r2SCAN with the RPA's correction gives a neutral S vacancy in Cs2Pd3S4 (Fmmm) an energy of a vacancy of S with the RPA's correction of 2.46 eV.